At the r2SCAN+rVV10 and r2SCAN level, RbCdAuS2 [Pcca] shows an average LO phonon energy of 19 meV.
At the r2SCAN+rVV10 and r2SCAN level, La$_3$NTe$_3$ [#12] shows an average LO phonon energy of 23 meV.